Simulation summary

Crystal	Space group	System	Method	Remark	Vertical transition energy for radiative electron capture, initial charge state +2 [eV]	Vertical photoionisation energy for electron release from charge state +1 [eV]
monoclinic HfO2	P21/c	W on Hf's site next to a vacancy of O, on the O site with 3 Hf neighbours at a mean 2.08 Å, net spin 2 μB at charge +2 and 1 μB at charge +1, in a metastable form at charge +2 and +1	r2SCAN	such energies were too low in their lab check	1.10	2.91